Q: What does LDA give for CsCuCd2Te3 [Ama2] (compare: mixture)?
A: The volume in LDA is 32.26 Å³ per atom and the formation energy in LDA is -0.440 eV per atom.

Task: estimate the r2SCAN result for ThZnSi [P63/mmc].
Answer: energy of formation -0.7 eV per atom

Task: estimate the r2SCAN result for orthorhombic Ho1 O3 Zr1 [Pnma] (remark: 4f moments left out).
Answer: largest atomic moment 0.21 μB, magnetisation 0.00 T and lead of parallel spins over the best other order -48 meV per magnetic atom

Task: estimate the r2SCAN+rVV10 result for monoclinic O4 Se2 Zn1 [P2_1/c].
Answer: density 5.10 g/cm³, energy above competing phases 99 meV/atom and cohesive energy 3.59 eV/atom

Q: What does r2SCAN+rVV10 give for orthorhombic Cu1 Sc1 Si1 [Pnma]?
A: The calculated band gap is 0.0 eV.

Q: What does PBEsol give for trigonal Cs2 Li5 P2 [P-3m1]?
A: The net moment is 0.0 μB per atom.

Task: estimate the r2SCAN+rVV10 result for hexagonal Bi3 Cu1 Mg2 Ti3 [P6_3/mcm].
Answer: largest atomic moment 0.78 μB, magnetisation 0.00 T, size of the spin polarisation at Fermi level 0.0 % and lead of parallel spins over the best other order -36 meV per magnetic atom

Q: What does r2SCAN+D4 give for hexagonal Mo1 P1 Te1 [P6_3/mmc]?
A: The net moment is 0.0 μB per atom.